Simulation summary

compound, space group, method, result
K₂MnBr₂Cl₂, "Immm, orthorhombic", r²SCAN+U+rVV10 shifted to the HSE06 gap, index of refraction for a-polarized light (589 nm) 1.77; refractive index for 589 nm light polarised parallel to the b-axis 1.75; refractive index along the c axis at 589 nm 1.74
AgAlBr₂Cl₂, "P1, triclinic", r²SCAN+rVV10 shifted to the HSE06 gap, "index of refraction at 589 nm for light polarized 16° from the c-axis 1.77; n (λ = 589 nm, E at 20° to a) 1.79; real part of the refractive index at 589 nm with the electric field 41° off the b axis 1.81"
BaSnS2, P21/m, r²SCAN+rVV10 shifted to the HSE06 gap, index of refraction at 589 nm approximately perpendicular to the bc-plane 2.59; index of refraction at 589 nm for light polarized 4° from the c-axis 3.09; refractive index for 589 nm light polarised parallel to the b-axis 3.14
K2TlBr3, Immm, r²SCAN+rVV10 shifted to the HSE06 gap, index of refraction for a-polarized light (589 nm) 1.85; refractive index for 589 nm light polarised parallel to the b-axis 1.91; refractive index along the c axis at 589 nm 1.86